Calculated properties

| compound | symmetry | functional | remark | result |
|---|---|---|---|---|
| Fm-3m Al(111) on P63/mmc Zr2N2S(0001) | - | r2SCAN+rVV10 | this method failed a lab check: work of separation | ideal work of separation (W_sep) 1.27 J/m² |
| P-3m1 Ag2BaS2(0001) covered by P-6m2 tungsten carbide (10-11) | - | r2SCAN+rVV10 | - | minimum distance across the interface d_min 2.58 Å; interfacial dipole energy 0.733 eV |
| bilayer with tungsten disulfide on top of tungsten diselenide | - | r2SCAN+rVV10 with HSE06 band edges | this method failed a lab check: barrier for holes | valence band step from the top layer to the bottom layer 0.603 eV |
| tetragonal TaAu | P4/mmm | r2SCAN meta-GGA | - | magnetization M 0.00 Bohr magnetons per atom |
| Pm-3m Ba3SnO(111) on P-6m2 WC(11-20), fit 2 | - | r2SCAN+rVV10 | - | ideal work of separation (W_sep) 2.22 J/m²; minimum distance across the interface d_min 2.32 Å; contact potential difference -2.21 eV |
| P6_3/mmc Al5C3N(0001) covered by Fm-3m Co2MnGe(100) | - | r2SCAN+rVV10 | this method failed a lab check: work of separation | ideal work of separation (W_sep) 2.63 J/m² |
| P4/nmm BaHfN2(001)/Fd-3m germanium(100) heterostructure | - | r2SCAN+rVV10 with HSE06 band edges | - | valence band step from the substrate to the film -2.16 eV; conduction band step from the substrate to the film -0.692 eV |
| In0.0625Ga0.9375As0.8125P0.1875/Ge on GaAs(110) | - | HSE06+SOC | - | valence band step from the second layer to the first layer -0.638 eV; calculated band gap E_g of the first layer 1.39 eV; calculated band gap E_g of the second layer 0.711 eV |
| Pm-3m TiIr3(100) on P63/mmc GaSe(0001) | - | r2SCAN+rVV10 | - | minimum distance across the interface d_min 2.40 Å; interfacial dipole energy 0.803 eV |
| P6_3/mmc trititanium aluminide (0001) covered by Fm-3m lead(110) | - | r2SCAN+rVV10 | - | ideal work of separation (W_sep) 2.16 J/m²; minimum distance across the interface d_min 2.76 Å; contact potential difference -0.456 eV |
| Fddd RuAl2(111)/I4/mmm Sr4P2O(001) heterostructure, lattice match 3 | - | r2SCAN+rVV10 with HSE06 band edges | - | valence band step from the substrate to the film 1.65 eV; conduction band step from the substrate to the film 0.335 eV |
| hexagonal Ni2MnTe3 | P6_3/mmc | r2SCAN meta-GGA | - | ΔH_f -0.25 eV atom⁻¹ |